Simulation summary

When Nb on Hf's site next to a vacancy of O in monoclinic HfO2 [P21/c] (charge 0, spin 1/2, on the O site with 4 Hf at a mean 2.20 Å, about C1 symmetry, nucleus: Hf with 6 O at 2.03 to 2.24 Å, 3.41 Å from the atom with the most spin) is calculated with DD-PBE0 on HSE06 geometries (remark: hardly checked against measurements for such a metal; the isotropic part lacks core polarization), the isotropic hyperfine coupling constant of ¹⁷⁷Hf is -11.0 MHz and the ¹⁷⁷Hf anisotropic hyperfine parameter b (A∥ = a + 2b) is 0.88 MHz.